DFT results

We ran HSE06 with spin–orbit coupling on holes in Cu2CdGeSeS3 in Cm, monoclinic and found that its thermoelectric power at 900 K and a carrier density of 1e+18 cm⁻³ is 734 uV/K, its thermoelectric power at 900 K and a carrier density of 1e+19 cm⁻³ is 536 uV/K, its thermoelectric power at 900 K and a carrier density of 1e+20 cm⁻³ is 340 uV/K and its thermoelectric power at 900 K and a carrier density of 1e+21 cm⁻³ is 163 uV/K.
When 8H-silicon carbide (temperature: 300 K) is calculated with r²SCAN, the lattice thermal conductivity along the a axis is 400 W m-1 K-1, the lattice contribution to the b-axis thermal conductivity is 400 W m-1 K-1 and the κ_ph ∥ c is 260 W m-1 K-1. Measurements on SiC (4H, P63mc) find a thermal conductivity of 345 W/(m K) (single crystal, along c, 300 K, semi-insulating). Measurements on SiC (6H, P63mc) find a thermal conductivity of 4.9 W/(cm K) (in the basal plane, 298 K).
When CuZnF5 in C2/c, monoclinic is calculated with r²SCAN (remark: has imaginary modes), the most imaginary phonon frequency is -28 1/cm, the maximum phonon frequency is 614 1/cm and the highest longitudinal-optic mode frequency at the Brillouin zone centre is 614 1/cm.
When rhombohedral antimony (temperature: 300 K) is calculated with r²SCAN+rVV10, the median free path of the heat carriers is 34 nm, the thermal-conductivity-weighted median phonon group velocity is 1.7 km/s and the median relaxation time of heat-carrying phonons is 18 ps.
We ran r²SCAN on Sc2Te in Pnma and found that its average on-site IFC (Sc) is 92 N/m and its average on-site IFC (Te) is 120 N/m.
When electrons as charge carriers in Cu2HgSiSeS3 in Cm, monoclinic is calculated with r²SCAN with spin–orbit coupling (remark: The undoped crystal's own electrons and holes change the coefficient by 10 μV/K or more up to 10¹⁹ per cm³ at 900 K, and the second set's often at heavier doping and lower temperature too. Those values hang on the gap, and on giving electrons and holes the same relaxation time. r2SCAN usually makes a gap too narrow. HSE06 gives these bands a gap of 1.39 eV), the thermoelectric power at 600 K and a carrier density of 1e+18 cm⁻³ is -364 uV/K, the thermoelectric power at 600 K and a carrier density of 1e+19 cm⁻³ is -191 uV/K and the thermoelectric power at 600 K and a carrier density of 1e+20 cm⁻³ is -102 uV/K.
When Rb2TiTeO6 in R3, rhombohedral is calculated with r²SCAN, the maximum phonon frequency is 697 1/cm, the highest longitudinal-optic mode frequency at the Brillouin zone centre is 697 1/cm, the average phonon frequency is 338 1/cm, the Debye temperature from the mean lattice vibrational frequency is 648 K, the largest phonon band gap is 36 1/cm and the E_ZPE is 62.9 meV/atom.
We ran r²SCAN on TiSi2O6 in C2/c, monoclinic and found that its frequency of the highest polar LO mode is 1198 1/cm.
We ran r²SCAN+U and HSE06 on fergusonite cerium niobate and found that its wavenumber ν̃ of the most intense IR line is 576 1/cm, its maximum IR mode intensity is 1813 km/mol, its combined IR intensity of all vibrational modes is 7270 km/mol and its frequency of the highest polar LO mode is 843 1/cm.
We ran r²SCAN on lanthanum aluminum germanide in I4_1md, tetragonal and found that its one-dimensional rms displacement of La atoms at 298 K is 0.075 Å, its one-dimensional rms displacement of Al atoms at 298 K is 0.095 Å and its one-dimensional rms displacement of Ge atoms at 298 K is 0.086 Å.
We ran r²SCAN on Ca2LaAgS4 in P2/m (remark: has imaginary modes) and found that its most imaginary phonon frequency is -26 1/cm, its maximum phonon frequency is 339 1/cm and its highest longitudinal-optic mode frequency at the Brillouin zone centre is 339 1/cm.
We ran r²SCAN on Mg2ZnWN4 in I-42m, tetragonal (temperature: 600 K) and found that its upper cut-off frequency enclosing 50% of the integrated spectral thermal conductivity κ(ω) is 73 1/cm and its upper cut-off frequency enclosing 90% of the integrated spectral thermal conductivity κ(ω) is 149 1/cm.